Computed values

GGA-PBEsol gives NaMnPO5 [#2] (remark: doubtful) a CBM effective mass of 2.21 m_e.

r²SCAN+D3(BJ) predicts that SeOCl2 [#11] (at p = 0.5 GPa) has a strong-absorption edge at α = 10 × 10⁴ cm⁻¹ of 3.603 eV, a R at 589 nm of 14.10 %, a real part of the complex refractive index at 589 nm of 2.202, an extinction coefficient at 589 nm of 0.000, a real part of the complex refractive index at 193 nm of 1.274 and an extinction coefficient at 193 nm of 0.528.

r²SCAN+D3(BJ) predicts that C14H4Te12 [#2] (at p = 4.5 GPa) has a density of states N(E) averaged over approximately EF ± 0.4 eV of 0.102 states/eV per atom.

EV93 predicts that KIF [#139] has a computed Eg^dir of 1.708 eV.